Simulation summary

formula	space group	case	method	result
HfZr2SiC4	P3m1	(11-20) surface plane, 5.2 Å film	HSE	calculated minimum direct band gap 0.683 eV
Pd2Ni	Immm	(110) surface plane, 10.8 Å film	WC	D(E) averaged from about 0.2 eV below to about 0.2 eV above EF 1.643 states/eV per atom; spin polarization near EF -79.94 %; largest single-site spin moment (m_max) 0.977 Bohr magnetons
LaIr2Ge	I41/amd	-	r²SCAN	formation energy from the elements -0.87 eV/atom
Cd2Zn2S3Se	R3m	(11-20) surface, 8.0 Å film	r2SCAN+D4	calculated electronic band gap 2.25 eV
Sc2Co2Zn	Immm	(100) surface plane, 5.9 Å film	GGA-PBEsol	D(E) averaged from about 0.2 eV below to about 0.2 eV above EF 0.890 states/eV per atom
Sc3Au2Cu	P4/mmm	(101) surface plane, 9.4 Å film	GGA-PBEsol	work function 3.66 eV
Fr3IrF6	Fm-3m	-	GGA-PBEsol	elastic stiffness coefficient c11 76.12 GPa; elastic stiffness coefficient c12 13.10 GPa; elastic stiffness coefficient c44 -3.24 GPa
TiIn	-	(001) film, about 10 Å thick ({10-10} on the underlying hexagonal axes), with Cd for the outermost In	SOGGA	work function 4.23 eV
Ti2VO6	Pnnm	(100) surface plane, 9.3 Å film	HSE	average nearest-neighbor distance 1.813 Å; slab thickness between the outermost nuclei 9.017 Å; shortest interatomic contact 1.690 Å
TaPt	P4/nmm	neutral Ta-on-Pt antisite defect (Ta_Pt), 32-atom cell	r²SCAN	D(E) averaged from about 0.4 eV below to about 0.4 eV above EF 0.568 states/eV per atom
Ti3VC2Sb2	P3m1	(11-20) surface, 6.4 Å film	r2SCAN+SOC	work function 4.07 eV
Zn2OS	I-42d	(110) surface plane, 7.0 Å film	GGA-PBEsol	ionization potential (IP) 6.02 eV